Simulation summary

## TiNbO$_4$ (Pmma), uniaxial strain ∥ [010]: -0.75%
GGA-PBEsol results
strain energy E$_s$: 0.165 meV per atom
stress along the uniaxial loading direction (positive for tension): -0.397 GPa

## Ga2Al3P3As2 (R3m), +1.5% biaxial strain in the (0001) plane
GFN1-xTB (tight binding) results
strain energy E$_s$: 4.235 meV per atom
mean in-plane stress (negative in compression): 2.000 GPa

## In$_3$PAsSb (Cm), (001)-plane biaxial strain: -3.6%
MACE-MPA-0 (machine-learned potential) results
strain energy E$_s$: 17.14 meV per atom
mean in-plane stress (negative in compression): -2.536 GPa

## ordered Si$_{0.125}$Ge$_{0.875}$ (P-43m), -1.5% biaxial strain parallel to (001), zero out-of-plane strain
SevenNet-l3i5 (machine-learned potential) results
strain energy E$_s$: 5.233 meV per atom
mean in-plane stress (negative in compression): -2.500 GPa

## Cu$_2$ZnHfS$_4$ (I-4), uniaxial strain ∥ [110]: +1%
GGA-PBEsol results
strain energy E$_s$: 0.324 meV per atom
stress along the uniaxial loading direction (positive for tension): 0.588 GPa

## MgZnSiO$_4$ (C2/m), uniaxial strain ∥ [010]: -3%
CHGNet 0.3.0 (machine-learned potential) results
strain energy E$_s$: 1.107 meV per atom
stress along the uniaxial loading direction (positive for tension): -1.752 GPa

## ordered Cd$_{0.25}$Zn$_{0.75}$O (Amm2), +4.5% biaxial strain parallel to (001), zero out-of-plane strain
GGA-PBE results
strain energy E$_s$: 36.48 meV per atom
mean in-plane stress (negative in compression): 9.003 GPa

## rhombohedral lanthanum gallate, +1.5% strain along the [0001] axis, no transverse cell relaxation
PET-OMat-S (machine-learned potential) results
strain energy E$_s$: 2.338 meV per atom
stress along the uniaxial loading direction (positive for tension): 3.993 GPa

## B2 HfRu (Pm-3m), -3% biaxial strain in the (110) plane
MACE-MPA-0 (machine-learned potential) results
strain energy E$_s$: 32.90 meV per atom
mean in-plane stress (negative in compression): -10.74 GPa

## EuNb2O6 (P4/mmm), +2% uniaxial strain along [001]
SevenNet-0 (machine-learned potential) results
strain energy E$_s$: 4.467 meV per atom
stress along the uniaxial loading direction (positive for tension): 4.825 GPa

## TaS2, sheet, +1% biaxial strain in its plane
MACE-MPA-0 (machine-learned potential) results
strain energy E$_s$: 2.379 meV per atom
average in-plane stress (tensile positive): 1.123 N/m

## Co$_3$NiSi$_8$ (I4/mmm), (001)-plane biaxial strain: +1.5%
GFN1-xTB (tight binding) results
strain energy E$_s$: 2.864 meV per atom
mean in-plane stress (negative in compression): 2.133 GPa

## HfTiZr$_2$O$_8$ (I-42m), +1.5% biaxial strain parallel to (110), zero out-of-plane strain
GGA-PBE results
strain energy E$_s$: 5.018 meV per atom
mean in-plane stress (negative in compression): 5.073 GPa

## Ti$_2$Ru$_3$RhAl$_2$ (P4/mmm), +2% biaxial strain parallel to (001), zero out-of-plane strain
r²SCAN results
remark: doubtful
strain energy E$_s$: 16.43 meV per atom

## NaSb (P21/c), -1.6% biaxial strain in the (100) plane
PET-MAD-S 1.6+D3(BJ) (machine-learned potential) results
strain energy E$_s$: 2.615 meV per atom
mean in-plane stress (negative in compression): -0.956 GPa

## Pb$_3$ZrTi$_2$O$_9$ (Pm), under +1.5% shear between [100] and [010]
r²SCAN results
strain energy E$_s$: 0.502 meV per atom
tangential stress: 0.830 GPa

## HfO2 (P42/nmc), +3% uniaxial strain along [001], other dimensions held
DFT-LDA results
strain energy E$_s$: 10.09 meV per atom
stress along the uniaxial loading direction (positive for tension): 9.646 GPa

## NiO (nickel oxide) (R-3m), uniaxial strain ∥ [11-20]: -1%
rigid-ion Morse (force field) results
strain energy E$_s$: 0.852 meV per atom
stress along the uniaxial loading direction (positive for tension): -2.986 GPa

## Pb$_3$HfTi$_2$O$_9$ (P-3m1), (10-10)-plane biaxial strain: -1%
MACE-MPA-0 (machine-learned potential) results
strain energy E$_s$: 2.084 meV per atom
mean in-plane stress (negative in compression): -2.536 GPa

## wurtzite zinc sulfide (P6$_3$mc), uniaxial strain ∥ [0001]: +2.25%
GGA-PBEsol results
strain energy E$_s$: 3.597 meV per atom
stress along the uniaxial loading direction (positive for tension): 2.845 GPa

## ZnSiO3 (C2/m), +3% uniaxial strain along [010]
r²SCAN results
strain energy E$_s$: 7.871 meV per atom
stress along the uniaxial loading direction (positive for tension): 8.649 GPa

## orthorhombic perovskite barium titanate, +1% biaxial strain parallel to (001), zero out-of-plane strain
rigid-ion Morse (force field) results
remark: doubtful
strain energy E$_s$: 3.119 meV per atom
mean in-plane stress (negative in compression): 3.792 GPa

## Ni$_4$TiGeO$_8$ (F-43m), +2.25% biaxial strain parallel to (111), zero out-of-plane strain
PET-OMat-S (machine-learned potential) results
strain energy E$_s$: 12.84 meV per atom
mean in-plane stress (negative in compression): 8.267 GPa

## ScGaAl$_2$N$_4$ (P-42m), (001)-plane biaxial strain: -1.6%
PET-MAD-S 1.6 (machine-learned potential) results
strain energy E$_s$: 4.434 meV per atom
mean in-plane stress (negative in compression): -3.915 GPa

## InOBr (indium oxybromide) (Pmmn), uniaxial strain ∥ [010]: +3%
PET-OMat-S+D3(BJ) (machine-learned potential) results
strain energy E$_s$: 4.718 meV per atom
stress along the uniaxial loading direction (positive for tension): 2.285 GPa

## Hf$_2$ZrS$_2$Se$_4$, isolated sheet, strained -2% along both in-plane axes
MACE-MPA-0+D3(BJ) (machine-learned potential) results
strain energy E$_s$: 8.709 meV per atom
average in-plane stress (tensile positive): -1.862 N/m

## KSrCO$_3$F (P-6m2), uniaxial strain ∥ [0001]: +4.5%
DFT-LDA results
strain energy E$_s$: 10.85 meV per atom
stress along the uniaxial loading direction (positive for tension): 4.808 GPa

## InAl3N4 (Cm), -1.5% uniaxial strain along [010]
r²SCAN results
strain energy E$_s$: 2.483 meV per atom
stress along the uniaxial loading direction (positive for tension): -4.442 GPa

## In$_2$Ga$_2$AlAs$_5$ (R3m), uniaxial strain ∥ [11-20]: +0.5%
GGA-PBEsol results
strain energy E$_s$: 0.146 meV per atom
stress along the uniaxial loading direction (positive for tension): 0.424 GPa

## Si$_3$Sb$_4$ (P6$_3$/m), uniaxial strain ∥ [1-100]: +1.5%
GGA-PBEsol results
strain energy E$_s$: 0.805 meV per atom
stress along the uniaxial loading direction (positive for tension): 0.576 GPa

## Cs$_3$KAg$_2$Sb$_2$ (Pm), +3% biaxial strain parallel to (001), zero out-of-plane strain
GGA-PBE results
strain energy E$_s$: 5.695 meV per atom
mean in-plane stress (negative in compression): 0.694 GPa

## ordered Hf$_{0.5}$Zr$_{0.5}$O$_2$ (P-4m2), (001)-plane biaxial strain: +0.75%
PET-OMat-S (machine-learned potential) results
strain energy E$_s$: 2.186 meV per atom
mean in-plane stress (negative in compression): 4.053 GPa